First-principles data

crystal & symmetry & functional & E_f [eV atom⁻¹] \\
\hline
monoclinic Hf4SnO10 & C2/m & MACE-MPA-0 (machine-learned potential) & -3.24 \\